Computed values

rhombohedral ZrNb$_{2}$N$_{3}$ in R32, neutral missing niobium atom (site 2 of 2), 48-atom simulation cell
functional: DFT (PBEsol)
D(E) averaged from about 0.4 eV below to about 0.4 eV above E$_{F}$: 0.317 states/eV per atom